DFT results

formula  symmetry  case  theory  computed energy band gap [eV]
Ag₃Cu(10-10) surface  R-3m  8.1 Å thick  HSE  0.00
Mo3FeAl2C2  Cm  -  r²SCAN  0.00